Task: estimate the r2SCAN result for Ti2MoAu in P4/mmm.
Answer: calculated band gap 0.00 eV